{"compound": "orthorhombic HfRuSi (hafnium ruthenium silicide)", "space_group": "Pnma", "system": "(010)-oriented surface, 8.1 Å thick film", "method": "HSEsol", "density of states within about 0.2 eV of the Fermi level [states/eV per atom]": 0.500}
{"compound": "monoclinic Zr2TiPdTe8 (zirconium titanium palladium telluride)", "space_group": "Pm", "system": "sheet, 1-layer-thick film", "method": "rVV10", "density of states within about 0.2 eV of the Fermi level [states/eV per atom]": 0.403}
{"compound": "tetragonal MoPd8 intermetallic", "space_group": "I4/mmm", "system": "(100)-oriented surface, 8.2 Å thick film", "method": "r²SCAN", "density of states within about 0.2 eV of the Fermi level [states/eV per atom]": 1.154}
{"compound": "hexagonal Hf4C2SbAs(11-20)", "space_group": "P-6m2", "system": "6.7 Å thick film", "method": "PBEsol", "density of states within about 0.2 eV of the Fermi level [states/eV per atom]": 0.469}
{"compound": "IrGaAl4", "space_group": "I41/amd", "system": "(010) surface, 10.5 Å film", "method": "r²SCAN", "density of states within about 0.2 eV of the Fermi level [states/eV per atom]": 0.368}
{"compound": "orthorhombic Ta6Mo5Co intermetallic", "space_group": "Immm", "system": "(001)-oriented surface, 13.5 Å thick film", "method": "HSE06", "density of states within about 0.2 eV of the Fermi level [states/eV per atom]": 0.554}
{"compound": "tetragonal ScTiCo2 intermetallic", "space_group": "P4/mmm", "system": "(110)-oriented surface, 6.3 Å thick film", "method": "LDA", "density of states within about 0.2 eV of the Fermi level [states/eV per atom]": 0.858, "largest spin moment on one atom [μB]": 0.000}
{"compound": "tetragonal Sc6RuCo intermetallic", "space_group": "I4/mmm", "system": "(100)-oriented surface, 6.7 Å thick film", "method": "PBEsol", "density of states within about 0.2 eV of the Fermi level [states/eV per atom]": 1.339, "spin polarisation near the Fermi level [%]": 4.33, "largest spin moment on one atom [μB]": 0.170}
{"compound": "MgSc4Ag intermetallic", "system": "(101) film, t ≈ 13 Å, outermost Sc atoms replaced with Y", "method": "r²SCAN", "density of states within about 0.2 eV of the Fermi level [states/eV per atom]": 1.448}
{"compound": "In8Se", "system": "(100) film, about 11 Å thick, with Fe for the outermost In", "method": "HSE06", "density of states within about 0.2 eV of the Fermi level [states/eV per atom]": 0.292, "spin polarisation near the Fermi level [%]": 4.23, "largest spin moment on one atom [μB]": 3.263}
{"compound": "A15 Fe(001)", "system": "5.0 Å thick film", "method": "HSE06", "density of states within about 0.2 eV of the Fermi level [states/eV per atom]": 0.442, "spin polarisation near the Fermi level [%]": -36.53, "largest spin moment on one atom [μB]": 3.166}
{"compound": "cubic TiNb3 intermetallic", "space_group": "Fm-3m", "method": "PBEsol", "density of states within about 0.2 eV of the Fermi level [states/eV per atom]": 1.732, "mean Fermi velocity [10⁵ m/s]": 4.193, "shear modulus (Hill average) [GPa]": 25.04, "Young's modulus (Hill average) [GPa]": 71.46, "elastic constant C11 [GPa]": 221.2, "elastic constant C12 [GPa]": 134.1, "experiment": "Ti0.25Nb0.75 (alloy, Im-3m): Young's modulus 104 GPa (298 K, dynamic impact)"}
{"compound": "tetragonal MgLa2Y intermetallic", "space_group": "I-4m2", "system": "(100)-oriented surface, 12.3 Å thick film", "method": "HSE06", "density of states within about 0.2 eV of the Fermi level [states/eV per atom]": 1.074}
{"compound": "AuCu2Sn4 intermetallic", "system": "(0001) film, thickness ≈ 9 Å, indices referred to the ordered cell, Bi substituted for the outermost Sn", "method": "HSE06", "density of states within about 0.2 eV of the Fermi level [states/eV per atom]": 0.434}
{"compound": "MgYAu2Zn2", "space_group": "P-3m1", "system": "(11-20) surface, 4.4 Å film", "method": "r²SCAN", "density of states within about 0.2 eV of the Fermi level [states/eV per atom]": 0.663}
{"compound": "tetragonal LuFeNO(110)", "space_group": "P4/mmm", "system": "4.6 Å thick film", "method": "PBEsol", "density of states within about 0.2 eV of the Fermi level [states/eV per atom]": 0.505, "spin polarisation near the Fermi level [%]": -73.98, "largest spin moment on one atom [μB]": 3.359}
{"compound": "tetragonal ZrCo4Ge6 (zirconium cobalt germanide)", "space_group": "I-42m", "system": "(001)-oriented surface, 8.5 Å thick film", "method": "r²SCAN", "density of states within about 0.2 eV of the Fermi level [states/eV per atom]": 0.503}
{"compound": "tetragonal Y4SiAs2Se(100)", "space_group": "I-4m2", "system": "14.3 Å thick film", "method": "SOGGA", "density of states within about 0.2 eV of the Fermi level [states/eV per atom]": 0.174}
{"compound": "tetragonal La2AgCu intermetallic", "space_group": "P4/mmm", "method": "PBEsol", "density of states within about 0.2 eV of the Fermi level [states/eV per atom]": 0.996, "mean Fermi velocity [10⁵ m/s]": 3.747, "shear modulus (Hill average) [GPa]": 16.90, "Young's modulus (Hill average) [GPa]": 46.16, "elastic constant C11 [GPa]": 76.51, "elastic constant C12 [GPa]": 53.69}
{"compound": "Sr4Mg3Ag", "space_group": "P4/mmm", "system": "(110) surface, 8.6 Å film", "method": "PBEsol", "density of states within about 0.2 eV of the Fermi level [states/eV per atom]": 1.001}
{"compound": "tetragonal PtPb2 intermetallic", "space_group": "I4/mcm", "system": "(100)-oriented surface, 7.0 Å thick film", "method": "r²SCAN", "remark": "doubtful", "density of states within about 0.2 eV of the Fermi level [states/eV per atom]": 0.368}
{"compound": "tetragonal PtAgCu2 intermetallic", "space_group": "I4/mmm", "system": "(100)-oriented surface, 4.0 Å thick film", "method": "PBEsol", "density of states within about 0.2 eV of the Fermi level [states/eV per atom]": 0.411}
{"compound": "hexagonal SrAu2Ga intermetallic", "space_group": "P6_3/mmc", "system": "(10-10)-oriented surface, 11.7 Å thick film", "method": "MS-PBEl", "density of states within about 0.2 eV of the Fermi level [states/eV per atom]": 0.555}
{"compound": "HfTiN", "space_group": "P3m1", "method": "SOGGA", "density of states within about 0.2 eV of the Fermi level [states/eV per atom]": 0.993, "mean Fermi velocity [10⁵ m/s]": 2.323}
{"compound": "tetragonal TiNb3C2N2", "space_group": "I4/mmm", "method": "HSE06", "density of states within about 0.2 eV of the Fermi level [states/eV per atom]": 0.332}
{"compound": "LaPtGa2 intermetallic", "system": "(001) film, thickness ≈ 9 Å, indices referred to the ordered cell, In substituted for the outermost Ga", "method": "HSE06", "density of states within about 0.2 eV of the Fermi level [states/eV per atom]": 0.597}
{"compound": "orthorhombic Mn2B (manganese boride)", "space_group": "Fddd", "system": "(010)-oriented surface, 7.1 Å thick film", "method": "LDA", "remark": "doubtful: the cells may be in different spin or electronic states, so their differences needn't come from the stated change", "density of states within about 0.2 eV of the Fermi level [states/eV per atom]": 1.015}
{"compound": "tetragonal Cu8In intermetallic", "space_group": "I4/mmm", "system": "(100)-oriented surface, 15.5 Å thick film", "method": "HSE03", "remark": "doubtful", "density of states within about 0.2 eV of the Fermi level [states/eV per atom]": 0.278}
{"compound": "monoclinic Pd7InSb2As2(100)", "space_group": "C2/m", "system": "8.1 Å thick film", "method": "SCAN+rVV10", "density of states within about 0.2 eV of the Fermi level [states/eV per atom]": 0.362}
{"compound": "Ti2CrCN2", "space_group": "Immm", "system": "(010) surface, 8.3 Å film", "method": "r2SCAN+rVV10", "density of states within about 0.2 eV of the Fermi level [states/eV per atom]": 0.274, "spin polarisation near the Fermi level [%]": 17.65, "largest spin moment on one atom [μB]": 2.624}
{"compound": "orthorhombic Ta4Ga2C (tantalum gallium carbide)", "space_group": "Pbam", "system": "(100)-oriented surface, 7.2 Å thick film", "method": "r²SCAN", "density of states within about 0.2 eV of the Fermi level [states/eV per atom]": 0.576}
{"compound": "orthorhombic Pd4Cu5 intermetallic", "space_group": "Immm", "system": "(001)-oriented surface, 10.6 Å thick film", "method": "r²SCAN", "density of states within about 0.2 eV of the Fermi level [states/eV per atom]": 0.508}